Calculated properties

Compound & System & Theory & Result \\
\hline
gaseous Al(SH)2 & name: bis(sulfanyl)aluminium & ωB97M-V//ωB97X-D3(BJ) & Al 3s character of the orbital vacated on vertical ionization 38 %; S 3p character of the orbital vacated on vertical ionization 28 %; Al 3p character of the orbital vacated on vertical ionization 27 %; contribution from outside the free atoms' occupied shells to the orbital emptied by vertical ionisation 7 %; root-mean-square radius of the orbital emptied on vertical ionisation 2.0 Å \\
gaseous AlFBr & name: bromofluoroaluminium & ωB97M-V//ωB97X-D3(BJ) & Al 3s character of the orbital vacated on vertical ionization 51 %; Br 4p character of the orbital vacated on vertical ionization 19 %; Al 3p character of the orbital vacated on vertical ionization 18 %; F 2p character of the orbital vacated on vertical ionization 6 %; contribution from outside the free atoms' occupied shells to the orbital emptied by vertical ionisation 6 %; root-mean-square radius of the orbital emptied on vertical ionisation 1.8 Å \\
gaseous Al(vinyl) & name: vinylaluminium & ωB97M-V//ωB97X-D3(BJ) & Al 3s character of the orbital vacated on vertical ionization 41 %; Al 3p character of the orbital vacated on vertical ionization 25 %; C 2p character of the orbital vacated on vertical ionization 21 %; C 2s character of the orbital vacated on vertical ionization 5 %; H 1s character of the orbital vacated on vertical ionization 4 %; root-mean-square radius of the orbital emptied on vertical ionisation 1.8 Å \\
gaseous AlCpH & name: (cyclopentadienyl)hydridoaluminium & ωB97M-V//ωB97X-D3(BJ) & Al 3s character of the orbital vacated on vertical ionization 38 %; Al 3p character of the orbital vacated on vertical ionization 31 %; H 1s character of the orbital vacated on vertical ionization 16 %; C 2p character of the orbital vacated on vertical ionization 11 %; contribution from outside the free atoms' occupied shells to the orbital emptied by vertical ionisation 4 %; root-mean-square radius of the orbital emptied on vertical ionisation 1.9 Å \\
gaseous AlCl(OSiMe3) & name: chloro(trimethylsiloxo)aluminium & ωB97M-V//ωB97X-D3(BJ) & Al 3s character of the orbital vacated on vertical ionization 48 %; Al 3p character of the orbital vacated on vertical ionization 24 %; Cl 3p character of the orbital vacated on vertical ionization 14 %; O 2p character of the orbital vacated on vertical ionization 4 %; contribution from outside the free atoms' occupied shells to the orbital emptied by vertical ionisation 6 %; root-mean-square radius of the orbital emptied on vertical ionisation 1.8 Å \\
gaseous AlCl(NiPr2) & name: chloro(diisopropylamido)aluminium & ωB97M-V//ωB97X-D3(BJ) & Al 3s character of the orbital vacated on vertical ionization 42 %; Al 3p character of the orbital vacated on vertical ionization 30 %; Cl 3p character of the orbital vacated on vertical ionization 12 %; N 2p character of the orbital vacated on vertical ionization 5 %; contribution from outside the free atoms' occupied shells to the orbital emptied by vertical ionisation 6 %; root-mean-square radius of the orbital emptied on vertical ionisation 1.8 Å \\
gaseous Al(OiPr) & name: isopropoxoaluminium & ωB97M-V//ωB97X-D3(BJ) & Al 3s character of the orbital vacated on vertical ionization 74 %; Al 3p character of the orbital vacated on vertical ionization 14 %; root-mean-square radius of the orbital emptied on vertical ionisation 1.6 Å \\
gaseous AlCpCl & name: chloro(cyclopentadienyl)aluminium & ωB97M-V//ωB97X-D3(BJ) & Al 3s character of the orbital vacated on vertical ionization 53 %; Al 3p character of the orbital vacated on vertical ionization 18 %; Cl 3p character of the orbital vacated on vertical ionization 14 %; C 2p character of the orbital vacated on vertical ionization 9 %; contribution from outside the free atoms' occupied shells to the orbital emptied by vertical ionisation 5 %; root-mean-square radius of the orbital emptied on vertical ionisation 1.9 Å \\
gaseous AlMe(OSiH3) & name: methyl(siloxo)aluminium & ωB97M-V//ωB97X-D3(BJ) & Al 3s character of the orbital vacated on vertical ionization 37 %; Al 3p character of the orbital vacated on vertical ionization 30 %; C 2p character of the orbital vacated on vertical ionization 13 %; O 2p character of the orbital vacated on vertical ionization 6 %; contribution from outside the free atoms' occupied shells to the orbital emptied by vertical ionisation 6 %; root-mean-square radius of the orbital emptied on vertical ionisation 1.8 Å \\
gaseous AlCl2(NMe3) & name: dichloro(trimethylamine)aluminium & ωB97M-V//ωB97X-D3(BJ) & Al 3s character of the orbital vacated on vertical ionization 37 %; Al 3p character of the orbital vacated on vertical ionization 31 %; Cl 3p character of the orbital vacated on vertical ionization 18 %; contribution from outside the free atoms' occupied shells to the orbital emptied by vertical ionisation 8 %; root-mean-square radius of the orbital emptied on vertical ionisation 1.9 Å \\
gaseous Al(OEt) & name: ethoxoaluminium & ωB97M-V//ωB97X-D3(BJ) & Al 3s character of the orbital vacated on vertical ionization 75 %; Al 3p character of the orbital vacated on vertical ionization 13 %; root-mean-square radius of the orbital emptied on vertical ionisation 1.6 Å \\
gaseous AlBrI & name: bromoiodoaluminium & ωB97M-V//ωB97X-D3(BJ) & Al 3s character of the orbital vacated on vertical ionization 40 %; I 5p character of the orbital vacated on vertical ionization 21 %; Al 3p character of the orbital vacated on vertical ionization 20 %; Br 4p character of the orbital vacated on vertical ionization 14 %; contribution from outside the free atoms' occupied shells to the orbital emptied by vertical ionisation 6 %; root-mean-square radius of the orbital emptied on vertical ionisation 2.1 Å \\
gaseous AlCl(NH3) & name: amminechloroaluminium & ωB97M-V//ωB97X-D3(BJ) & Al 3s character of the orbital vacated on vertical ionization 59 %; Al 3p character of the orbital vacated on vertical ionization 15 %; Cl 3p character of the orbital vacated on vertical ionization 14 %; N 2p character of the orbital vacated on vertical ionization 5 %; root-mean-square radius of the orbital emptied on vertical ionisation 1.9 Å \\
gaseous Al(NEtMe)2 & name: bis(ethylmethylamido)aluminium & ωB97M-V//ωB97X-D3(BJ) & Al 3s character of the orbital vacated on vertical ionization 37 %; Al 3p character of the orbital vacated on vertical ionization 33 %; N 2p character of the orbital vacated on vertical ionization 14 %; C 2p character of the orbital vacated on vertical ionization 4 %; N 2s character of the orbital vacated on vertical ionization 4 %; contribution from outside the free atoms' occupied shells to the orbital emptied by vertical ionisation 5 % \\